compound, symmetry, system, functional, remark, result
alpha-quartz SiO2, P3221, C on O's site, r²SCAN, -, metastable (+/2+) thermodynamic transition level above the valence band edge 1.33 eV; metastable (0/+) thermodynamic transition level above the valence band edge 0.66 eV
monoclinic ZrO2, "P21/c, #14", Al_Zr–La_Zr pair, r²SCAN, -, metastable (2-/-) thermodynamic transition level above the valence band edge 0.90 eV
GaN, -, C_N–Li_Ga pair, HSE, C_N–Li_Ga can rearrange into a lower defect, metastable (2-/-) thermodynamic transition level above the valence band edge 1.34 eV; metastable (2-/-) thermodynamic transition level below the conduction band edge 1.86 eV
hafnon (HfSiO4), -, P_Si center, PBE0, some electrons of P_Si(-5) may be the host's own; P_Si(-5) may not be converged, metastable (5-/4-) thermodynamic transition level above the valence band edge 6.91 eV
AlN, -, Ca_Al–Ge_Al pair, HSE, -, metastable (-/0) thermodynamic transition level above the valence band edge 5.52 eV; metastable (-/0) thermodynamic transition level below the conduction band edge 0.08 eV; metastable (2-/-) thermodynamic transition level above the valence band edge 4.76 eV; metastable (2-/-) thermodynamic transition level below the conduction band edge 0.84 eV
HfZrO4, Pc, "Al on Hf's site next to La on Hf's site, an ordered alloy", HSE, the host may rearrange around Al_Hf–La_Hf(0), metastable (-/0) thermodynamic transition level above the valence band edge 1.87 eV; metastable (-/0) thermodynamic transition level below the conduction band edge 3.71 eV
diamond (C), -, P_C–S_C pair, r²SCAN, -, metastable (0/+) thermodynamic transition level above the valence band edge 3.19 eV; metastable (-/0) thermodynamic transition level above the valence band edge 3.42 eV
θ-Al2O3, -, F_O–Hf_Al pair, r²SCAN, -, metastable (+/2+) thermodynamic transition level above the valence band edge 3.94 eV; metastable (0/+) thermodynamic transition level above the valence band edge 4.00 eV
baddeleyite-type HfO2, -, Nb_Hf–N_i pair, HSE, Nb_Hf–N_i(-2) can rearrange into a lower defect; Nb_Hf–N_i can rearrange into a lower defect, metastable (2-/-) thermodynamic transition level above the valence band edge 2.79 eV; metastable (2-/-) thermodynamic transition level below the conduction band edge 2.89 eV
hexagonal La2O3, P-3m1, N on O's site next to N on O's site, r²SCAN, a level of N_O–N_O may be missing, metastable (5+/6+) thermodynamic transition level above the valence band edge 0.17 eV; metastable (+/2+) thermodynamic transition level above the valence band edge 2.23 eV; metastable (0/+) thermodynamic transition level above the valence band edge 2.54 eV; metastable (-/0) thermodynamic transition level above the valence band edge 2.38 eV; metastable (2-/-) thermodynamic transition level above the valence band edge 1.75 eV
cuprite Cu2O, -, H_i–H_i pair, HSE, the host may rearrange around H_i–H_i(-2), metastable (2-/-) thermodynamic transition level above the valence band edge 1.80 eV; metastable (2-/-) thermodynamic transition level below the conduction band edge 0.23 eV
monoclinic Ga2O3, -, C_O–Si_Ga pair, HSE, -, metastable (3+/4+) thermodynamic transition level above the valence band edge 1.96 eV; metastable (3+/4+) thermodynamic transition level below the conduction band edge 2.22 eV; metastable (2+/3+) thermodynamic transition level above the valence band edge 2.22 eV; metastable (2+/3+) thermodynamic transition level below the conduction band edge 1.96 eV; metastable (+/2+) thermodynamic transition level above the valence band edge 1.55 eV; metastable (+/2+) thermodynamic transition level below the conduction band edge 2.63 eV
ZnGaInO4, "P2/m, #10", "Sn_In–V_Zn pair, an ordered alloy", r²SCAN, Sn_In–v_Zn can rearrange into a lower defect, metastable (-/0) thermodynamic transition level above the valence band edge 0.22 eV
Si, -, C_Si–F_i pair, HSE, -, metastable (0/+) thermodynamic transition level above the valence band edge 1.01 eV; metastable (0/+) thermodynamic transition level below the conduction band edge 0.13 eV; metastable (-/0) thermodynamic transition level above the valence band edge 0.71 eV; metastable (-/0) thermodynamic transition level below the conduction band edge 0.43 eV
anatase (TiO2), -, V_O–H_i pair, HSE, the atom fills the vacancy, metastable (+/2+) thermodynamic transition level above the valence band edge 2.53 eV; metastable (+/2+) thermodynamic transition level below the conduction band edge 1.12 eV
CaF2, "Fm-3m, #225", O_F–Y_Ca pair, r²SCAN, the host may rearrange around O_F–Y_Ca(-2), metastable (2-/-) thermodynamic transition level above the valence band edge 8.04 eV
4H-SiC, -, Sc_Si–F_i pair, r²SCAN, -, metastable (-/0) thermodynamic transition level above the valence band edge 1.30 eV; metastable (2-/-) thermodynamic transition level above the valence band edge 0.96 eV
bixbyite In2O3, "Ia-3, #206", C_O–Sn_In pair, HSE, -, metastable (3+/4+) thermodynamic transition level above the valence band edge 1.95 eV; metastable (3+/4+) thermodynamic transition level below the conduction band edge 0.65 eV; metastable (2+/3+) thermodynamic transition level above the valence band edge 2.00 eV; metastable (2+/3+) thermodynamic transition level below the conduction band edge 0.61 eV; metastable (+/2+) thermodynamic transition level above the valence band edge 2.34 eV; metastable (+/2+) thermodynamic transition level below the conduction band edge 0.26 eV
beta-Si3N4, -, C_Si–O_i pair, r²SCAN, C_Si–O_i(-4) can rearrange into a lower defect; some electrons of C_Si–O_i(-4) may be the host's own; C_Si–O_i(-4) may not be converged; C_Si–O_i can rearrange into a lower defect, metastable (4-/3-) thermodynamic transition level above the valence band edge 4.24 eV
AlAs, -, Be_Al–V_As pair, HSE, -, metastable (+/2+) thermodynamic transition level above the valence band edge 0.84 eV; metastable (+/2+) thermodynamic transition level below the conduction band edge 1.25 eV; metastable (0/+) thermodynamic transition level above the valence band edge 0.49 eV; metastable (0/+) thermodynamic transition level below the conduction band edge 1.60 eV
zircon (ZrSiO4), -, F_O–V_Si pair, r²SCAN, F_O–v_Si can rearrange into a lower defect, metastable (-/0) thermodynamic transition level above the valence band edge 2.04 eV; metastable (2-/-) thermodynamic transition level above the valence band edge 1.55 eV; metastable (3-/2-) thermodynamic transition level above the valence band edge 1.72 eV
zinc-blende ZnSe, F-43m, vacancy of Zn next to a vacancy of Zn, r²SCAN, v_Zn–v_Zn(0) can rearrange into a lower defect; the host may rearrange around v_Zn–v_Zn(0); v_Zn–v_Zn can rearrange into a lower defect, metastable (-/0) thermodynamic transition level above the valence band edge 0.56 eV
zinc-blende InP, F-43m, Zn on In's site next to a vacancy of P, r²SCAN, -, metastable (+/2+) thermodynamic transition level above the valence band edge 0.42 eV; metastable (0/+) thermodynamic transition level above the valence band edge 0.00 eV